DFT results

crystal	symmetry	case	method	remark	result
AlN	P63mc, no. 186	ordered alloy with Ca substituting for 1 of 8 Al atoms, wurtzite structure, neutral Al7CaN8 cell of symmetry Cm, in tension along [0001], other stresses relaxed	r²SCAN	the cell distorts with no load, and only one orientation of that was followed	transverse strain perpendicular to the loading direction and to [-12-10] at 1% tensile strain -0.2 %; transverse strain perpendicular to the loading direction and to [-12-10] at 2.5% tensile strain -0.5 %; transverse strain perpendicular to the loading direction and to [-12-10] at 5% tensile strain -0.9 %; transverse strain perpendicular to the loading direction and to [-12-10] at 7.5% tensile strain -1.3 %; transverse strain perpendicular to the loading direction and to [-12-10] at 10% tensile strain -1.6 %; transverse strain perpendicular to the loading direction and to [-12-10] at 11.7% tensile strain -1.8 %
Si	Fd-3m	under a constant hydrostatic tension of 2 GPa, in tension along [100], other stresses relaxed, stress and strain counted from the hydrostatic state	r²SCAN	-	ε_trans along [010] at ε_axial = +15% -2.4 %; ε_trans along [010] at ε_axial = +17.5% -2.6 %; ε_trans along [010] at ε_axial = +20% -2.7 %; ε_trans along [010] at ε_axial = +22.5% -2.8 %; ε_trans along [010] at ε_axial = +25% -3.0 %; ε_trans along [010] at ε_axial = +27.5% -3.4 %